Calculations on CuPO3 [R-3] with r²SCAN yield an electron effective mass m_n* (density of states) of 0.95 m_0, a conduction-band effective DOS at 300 K of 2.3e+19 per cm³, an E_CB2 − E_CB1 of 0.67 eV, an effective hole mass of 29 m_0, a hole DOS mass m_dh of 25 m_0 and a N_V (300 K) of 3.2e+21 per cm³.